RbCaSbBr6 (space group P312) by r²SCAN+rVV10 → quadrupole coupling size (Ca) 0.174 MHz, highest NQR line (Ca) 0.037 MHz, field gradient Vzz (Sb) -0.47 ×10²¹ V/m², field gradient's asymmetry (Sb) 0.00, quadrupole coupling size (Sb) 6.23 MHz, highest NQR line (Sb) 1.87 MHz
PrAuSn (space group P6_3/mmc) by DFT-r2SCAN → states at Fermi level with spin-orbit coupling 0.34 per eV per atom
BaNi2Sb2 (space group I4/mmm) by DFT-r2SCAN → reflectance (450 nm) 29 %, reflectance (550 nm) 37 %, reflectance (633 nm) 46 %, reflectance (650 nm) 49 %
Ni2RuPt (space group P4/mmm) by DFT-r2SCAN → absorption of a small sphere in water (400 to 700 nm) 8.7 μm²/μm³, absorption of a small sphere in water (700 to 1350 nm) 1.7 μm²/μm³
InAlSnF6 (space group Cm) by r²SCAN+rVV10 → nearest neighbours (Al–F) 1.76 Å, nearest neighbours (Sn–F) 2.21 Å, nearest neighbours (In–F) 2.39 Å
Y2ZnNiO6 (space group R-3) by r²SCAN+U → elastic constant (C15) -21.3 GPa
Pt2Cu5Au2 (space group C2/m) by DFT-r2SCAN → states at the Fermi level per eV per atom of its element (Pt 5d) 0.33, states at the Fermi level per eV per atom of its element (Cu 3d) 0.11, states at the Fermi level per eV per atom of its element (Au 5d) 0.087
MoRh4Pt2 (space group P1) by DFT-r2SCAN → formation energy -0.19 eV/atom
RbAgTcF6 (space group P-31c) by DFT-r2SCAN → magnetisation 0.25 T
CeSeF (space group P4/nmm) by DFT-r2SCAN → largest spin moment within a sphere 0.97 μB
Zr2PTe (space group R3m) by DFT-r2SCAN → states at Fermi level with spin-orbit coupling 0.52 per eV per atom
BiAlSe2 (space group C2/c) by r²SCAN+rVV10 → mean Bader charge (Bi) 0.42 e, mean Bader charge (Al) 2.25 e, mean Bader charge (Se) -1.34 e
PdAgAu (space group I4mm) by DFT-r2SCAN → states at the Fermi level 0.36 per eV per atom
KOs2O8 (space group P-1) by r²SCAN+rVV10 → sizes of spin moments (with spin-orbit coupling, Os) 0.15 μB, net spin moment (with spin-orbit coupling) 0.97 μB per formula unit
Sr2InGe (space group P21/m) by DFT-r2SCAN → states at the Fermi level 0.50 per eV per atom
C22H14Cl2F4N6O2Zn (space group C2) by r²SCAN+rVV10 → electrons per atom (filled shells, Zn 3d) 10, band centre from the valence band top (filled shells, Zn 3d) -5.28 eV, electrons per atom (filled shells, C 2p) 2.5, band centre from the valence band top (filled shells, C 2p) -5.36 eV, electrons per atom (filled shells, O 2p) 4.6, band centre from the valence band top (filled shells, O 2p) -3.14 eV
Sc5ZrNi4 (space group P4/mmm) by DFT-r2SCAN → resistivity times mean free path along worst axis 20.1 ×10⁻¹⁶ Ω m²
SrCa2PuO6 (space group R3) by DFT-r2SCAN → electron mass (along c) 48 m_e
GdPaRu2 (space group P4/mmm) by DFT-r2SCAN → unscreened plasma energy of free electrons 4.19 eV, least unscreened plasma energy over polarisations 3.66 eV, lowest plasmon 12.92 eV, sunlight absorbed by an opaque piece 42 %, daylight through a 10 nm film 20 %, width of hyperbolic range 0.00 eV
Ca2Rh2Bi (space group C2/c) by DFT-r2SCAN → states at the Fermi level 0.31 per eV per atom
Cu8Ge (space group I4/mmm) by DFT-r2SCAN → interband ε2 (3 eV) 8.4, interband ε2 (5 eV) 6.8
FrCeS2 (space group R-3m) by r²SCAN+rVV10 shifted to the HSE06 gap → refractive index at 589 nm (across c) 2.12, refractive index at 589 nm (along c) 2.05
Au3Bi2Sb (space group Cmcm) by r²SCAN+rVV10 → plasma frequency 6.69 eV, rms Fermi velocity 10.2 ×10⁵ m/s, resistivity times mean free path 11.9 ×10⁻¹⁶ Ω m², lowest plasma frequency 6.44 eV, highest plasma frequency 6.82 eV, resistivity times mean free path along best axis 11.4 ×10⁻¹⁶ Ω m²
Pa2Ir6B (space group Fm-3m) by DFT-r2SCAN → electrons per atom (filled shells, B 2p) 2.5, band centre from the Fermi level (filled shells, B 2p) -5.95 eV
Sn3MoF9 (space group Cc) by r²SCAN+U → sizes of spin moments (with spin-orbit coupling, Mo) 1.76 μB, net spin moment (with spin-orbit coupling) 3.00 μB per formula unit
LiHgPd2F8 (space group C2/m) by DFT-r2SCAN → largest spin moment within a sphere 0.31 μB
Sc3Pd3Zn2 (space group P6_3/mcm) by DFT-r2SCAN → computed band gap 0.00 eV
MgCuP (space group Pnma) by DFT-r2SCAN → quadrupole coupling size (Cu) 3.38 MHz, highest NQR line (Cu) 1.71 MHz, field gradient Vzz (P) 2.90 ×10²¹ V/m², field gradient's asymmetry (P) 0.66
CuScOS (space group R-3m) by r²SCAN + spin-orbit coupling → valence spin splitting 0.00 meV, valence spin splitting coefficient α 0.00 eV Å, conduction spin splitting 0.00 meV, conduction spin splitting coefficient α 0.00 eV Å
K4La3NpS8 (space group R-3m) by r²SCAN+rVV10 → site moments (Np) 3.65 μB
Ti3VO8 (space group C222) by r²SCAN+U → gap slope with pressure -9.2 meV/GPa, computed gap slope with log volume 1.30 eV, computed least direct gap slope with log volume 1.66 eV, log moment slope with log volume 0.35, hydrostatic bulk modulus 141 GPa
Rb3Y3NpO8 (space group R-3m) by DFT-r2SCAN → energy above hull 37 meV/atom, cohesive energy 5.85 eV/atom, density 5.33 g/cm³, formation energy with spin-orbit coupling -3.068 eV/atom